## K3Mg2BiO6 (space group C2/m)
MACE-MPA-0 (machine-learned potential) results
cell volume per atom: 14.4 Å3/atom

## LaBiO2Cl2 (space group P4mm)
r²SCAN-L results
cell volume per atom: 19.1 Å3/atom